When tetragonal Cs2AuH5 (I4mm, tetragonal) (-2% (001) biaxial strain) is calculated with TASK, the hole mass (harmonic mean over directions) is 1.818 m_e.